Simulation summary

the LaY3In2(110) surface [Pmc2_1, orthorhombic] (4.7 Å slab) was studied in HSE06, where its WF equals 3.41 eV. Within r2SCAN, the point defect v_V (q = 0) (site 2 of 4) in V6WMo [Amm2, orthorhombic] (32-atom supercell) is found to have a mean radial displacement of the defect's first coordination shell (positive outward) of -0.018 Å and a largest atomic shift in the host crystal of 0.092 Å.